At the r²SCAN+U level, CaY2Co2Si3O12 in I41/acd (remark: the magnetic order is undecided) shows a max. atomic moment of 2.63 μB, a μ_0M_s of 0.00 T and a FM stabilisation energy against the most favourable competing order of -1 meV per magnetic atom.
According to r²SCAN+rVV10, the (111) surface of ZnSc2Se4 in Fd-3m has a specific surface energy of 0.81 J m-2.
At the r2SCAN meta-GGA level, LiV3N4 in P63/mmc shows a B0 of 224 GPa.
According to r²SCAN+rVV10, PaFe in Cmcm (no spin) has a shear elastic modulus of 28.5 GPa and a modulus of elasticity in tension of 80.5 GPa.
According to r2SCAN meta-GGA, PdTi4Te8 in P3m1, trigonal has a ρ of 6.18 g/cm³, a ΔE vs. competing phases of 46 meV atom⁻¹, a cohesion energy of 3.90 eV per atom and a DOS at EF of 0.29 per eV per atom.
According to r2SCAN meta-GGA, Sc2Rh3Al9 in C2/c has an rms Fermi velocity of 4.36 10⁵ m/s, an a-axis plasma energy ħω_p of 3.53 eV, a ħω_p,b of 3.72 eV and a c-axis plasma frequency of 2.57 eV.
At the r2SCAN meta-GGA level, TaNbRu6 in Fm-3m shows a total magnetic moment per atom of 0.00 Bohr magnetons per atom.
According to r2SCAN meta-GGA, the (10-10) surface of Zr2PbC in P63/mmc has a specific surface energy of 1.48 J m-2.
At the r2SCAN meta-GGA level, the (001) face of IrPd14Ge5Te6 in Cm, monoclinic shows a specific surface energy of 0.09 J m-2.
According to r²SCAN+rVV10, the (11-22) face of Ba2O in P-3m1, trigonal (remark: perhaps lowered by a distortion) has a specific surface energy of 0.28 J m-2.
At the r²SCAN+U level, NaV2O4 in Pmmn, orthorhombic shows an enthalpy of formation of -2.40 eV per atom.
According to the study of adsorption in HSE06 (starting from r²SCAN's structures), the (010) face of ZnIn2GeN4 in Pna21, orthorhombic has an O adsorption energy (HSE06) of 2.19 eV, a S adsorption energy (HSE06) of -0.32 eV and a HSE06 adsorption energy difference ΔE_O* − ΔE_S* of 2.51 eV.
At the r2SCAN meta-GGA level, NaBa8Sr6Gd(O2)16 in P1, triclinic shows a shear elastic modulus of 33 GPa and a modulus of elasticity in tension of 87 GPa.
According to r2SCAN meta-GGA, Pb2ZrO6 in P42/mnm, tetragonal has a ρ of 8.10 g/cm³, a ΔE vs. competing phases of 46 meV atom⁻¹ and a cohesion energy of 4.96 eV per atom.
At the r2SCAN meta-GGA level, Sn2NbO4 in P42/m, tetragonal shows a B0 of 69 GPa.
According to r²SCAN+rVV10, CsTaW3Se2S6 in P63/mmc has a V/N of 25.1 Å3/atom.
At the r2SCAN meta-GGA level, the (102) surface of Zr2O3 in P42/nmc shows a specific surface energy of 1.60 J m-2.
According to r2SCAN meta-GGA, orthorhombic perovskite YScO3 has a V/N of 12.3 Å3/atom.
At the r2SCAN meta-GGA level, the (100) face of NdTm3S6 in P21/m, monoclinic shows a specific surface energy of 0.87 J m-2.
According to r²SCAN+rVV10, the (100) face of Lu2HfSnS6 in Fdd2, orthorhombic has a VBM depth below vacuum of 4.88 eV.
According to r2SCAN meta-GGA, Hf3BN2 in Immm, orthorhombic has an enthalpy of formation of -1.57 eV per atom.
At the r2SCAN meta-GGA level, Ir9Zn5GaSi3 in Amm2, orthorhombic shows a V/N of 13.3 Å3/atom.
According to r2SCAN meta-GGA, the (111) face of Mn3Al in I4/mmm, tetragonal has a workfunction of 4.24 eV.
At the r²SCAN+rVV10 level, Pt3Rh6Se16 in P2/m, monoclinic shows an enthalpy of formation of -0.37 eV per atom.